AgCdInSe3 (Cm)
functional: PET-OMat-S (machine-learned potential)
lowest Γ-point phonon frequency excluding acoustic modes (imaginary reported as negative): 29.43 cm^-1